Computed values

Calculations on the reaction C4H11O3Si* + H* → Si(nBu)(OH)3 at a full inhibitor layer of butyltrihydroxysilane (bound by Si(nBu)(OH)3 + H* → SiC4H11O2* + H2O; 2.8 per nm²) on amorphous SiO2 film surface with an areal OH density of 4.1/nm² (1.45 nm² cell) with optB88-vdW//r2SCAN+rVV10 (remark: r2SCAN+rVV10 missed its lab check on layers' densities and losses; a higher saddle may lie on the way; one patch of a glass that a learned potential made; the saddle covers only part of the step; the slab has a lower form) yield an activation barrier of 1.65 eV. With HSE06-D3(BJ)//r2SCAN+rVV10, we obtain for the etch step *OH + *OH → *O + H2O(g) (H2O forming from OH and a neighbouring OH; once the site has reacted with 2 HBr) on clean α-Al2O3(0001) surface (1.37 nm² cell) (remark: not checked against measurements; the initial surface may have a lower form) an activation barrier of 1.52 eV and an overall barrier (largest rise from any state to a later one, desorption included) of 2.82 eV. Calculations on the reaction SiCl2(g) + H* → SiHCl2* (insertion in a surface bond) at a surface Ge atom on H-covered Ge(110) (1.36 nm² cell) with HSE06-D3(BJ)//r2SCAN+rVV10 (remark: not checked against measurements) yield an activation barrier (from the adsorbed state) of 0.68 eV, a transition-state energy (relative to the separated reactants) of -0.08 eV and a reverse barrier of 2.13 eV. Calculations on the reaction Mg-O + H2O → Mg-OH + H-O of one molecule with one Mg-O bond in non-crystalline MgSiO3 (at the bond with the lowest transition state found) with r2SCAN+rVV10 (remark: barely checked against measurements; a learned potential made the glass; probably about 0.2 eV too low, to judge by coupled cluster on molecules; the search is unsure in glasses with a metal; the molecule may have easier ways to react; the attacked bond doesn't fully break; includes the molecule's move from another atom, where it may react more easily) yield an activation barrier (from the molecule's lowest state beside the bond) of 0.58 eV.